Calculated properties

When Ga interstitial in a-Al$_3$O$_3$N (charge +2, Fermi level at mid-gap, mean over cells' lowest sites) is calculated with PBEsol on r2SCAN geometries (remark: not checked against measurements; a learned potential made the glass), the solution energy (against bulk Ga) is 1.51 eV and the solution energy (against a free Ga atom) is -1.56 eV.
When an O atom (neighbours Ga at 1.82 Å (which has 5 O), Ga at 1.89 Å (5 O), Ga at 1.92 Å (5 O)) in amorphous In-Ga oxide (In:Ga = 1:5) (defect-free, quenched sample 7, 1 eV broadening, energy scale calibrated to ZnO's measured peak) is calculated with LAK with a full core hole on r2SCAN geometries (remark: such values missed their lab check; a learned potential made the glass), the onset of the O K-edge absorption (where the cross-section reaches 0.25 Mb) is 532.61 eV, the centroid of the O K-edge absorption (over 528 to 548 eV) is 539.71 eV, the peak energy of the O K-edge absorption (1st of 3 peaks) is 534.1 eV, the peak energy of the O K-edge absorption (2nd of 3 peaks) is 538.5 eV and the peak energy of the O K-edge absorption (3rd of 3 peaks) is 541.8 eV.
When the nitrogen vacancy with added hydrogen near the interface of pseudomorphic Al$_{0.25}$Ga$_{0.75}$N on GaN(0001) (1.6 Å into the Al0.25Ga0.75N from interface 2, the N face, (000-1), of GaN against Al0.25Ga0.75N) is calculated with DFT-r2SCAN (remark: one site in one model; the passivant doesn't stay bonded at the defect; not checked against measurements), the binding energy (positive if bound) relative to interstitial H 5.0 Å into the Al0.25Ga0.75N (Fermi level at the VBM of GaN) is 1.03 eV and the binding energy (positive if bound) relative to interstitial H 5.0 Å into the Al0.25Ga0.75N (Fermi level at mid-gap of GaN) is 1.03 eV.
We ran RPBE-D3//r2SCAN+rVV10 on CO$_2$ on clean β-Si$_3$N$_4$(0001) (coverage 0.67 per nm², intact) (remark: not checked against measurements; the surface is metastable, as it has a lower form) and found that its adsorption energy (negative if bound) is -2.85 eV.